When PdCo2Nb3Si3 in P3m1 is calculated with LAK, the electronic density of states near the Fermi level (within about 0.2 eV) is 0.393 states/eV per atom.
We ran AM05 on VRuCoCd in P4mm and found that its electronic density of states near the Fermi level (within about 0.2 eV) is 0.534 states/eV per atom.
We ran MGGAC on ZnHg2Se3 in P-3m1 and found that its electronic density of states near the Fermi level (within about 0.2 eV) is 0.357 states/eV per atom.
We ran rev-vdW-DF2 on Pt3Mo in Pm-3m and found that its electronic density of states near the Fermi level (within about 0.2 eV) is 1.129 states/eV per atom, its average electron speed at the Fermi level is 2.965 10⁵ m/s, its spin polarisation in the vicinity of the Fermi level is 17.94 %, its VRH shear modulus G is 104.4 GPa, its aggregate Young's modulus Y (VRH) is 276.4 GPa and its C11 is 362.7 GPa.